Calculated properties

Q: What does GGA-PBEsol give for the neutral Li interstitial (Li_i) in orthorhombic SrCuO2 (32-atom cell)?
A: The maximum host-atom displacement is 0.164 angstrom.

Task: estimate the r²SCAN result for GaAlO3 [R32, rhombohedral].
Answer: V/N 9 Å³ per atom

Q: What does GGA-PBEsol give for a neutral O vacancy (V_O) in low cristobalite (SiO2) (24-atom cell)?
A: The avg. 1NN radial relaxation around the defect (+ outward, − inward) is -0.291 angstrom and the maximum host-atom displacement is 0.837 angstrom.

When InAs (zincblende, F-43m) is measured, the electron affinity is 4.9 eV (298 K).
Q: What does GGA-PBE give for a (11-20)-oriented wurtzite InAs surface (8.5 Å film)?
A: The electron affinity χ is 3.7 eV.

Task: estimate the GGA-PBE result for a (110)-oriented YScN2 surface [P4/mmm, tetragonal] (9.5 Å film).
Answer: ionization potential (IP) 3.2 eV

Q: What does HSEsol give for ScInO3 [R32]?
A: The calculated widest band gap in the vicinity of the Fermi level is 4.196 eV and the calculated occupied-unoccupied gap is 4.196 eV.

Q: What does GGA-PBE give for a (11-20)-oriented Si2CGe surface [P3m1, trigonal] (3.5 Å film)?
A: The E_surf is 0.3 J m-2.

Q: What does r2SCAN+D3(BJ)-ATM give for HfAl [P-6m2]?
A: The V/N is 19 Å³ per atom.

Q: What does WC give for a film, in (100) orientation, of MgPb (about 11 Å thick (on the ordered crystal's own axes), with In for the outermost Mg)?
A: The E_vac − E_F is 3.7 eV.

Q: What does GGA-PBEsol give for a (110)-oriented PtNiSi2 surface [P4mm, tetragonal] (6.9 Å film)?
A: The average DOS within approximately ±0.2 eV of the Fermi level is 0.274 states/eV per atom.

Q: What does HSE give for the (010) surface of YSc2N3 [Immm] (7.0 Å film)?
A: The calculated E_gap is 1.2 eV.

Task: estimate the GGA-PBEsol result for RuIr [C2/m, monoclinic].
Answer: average DOS within approximately ±0.2 eV of the Fermi level 0.895 states/eV per atom and mean Fermi velocity ⟨v_F⟩ 6.592 10⁵ m/s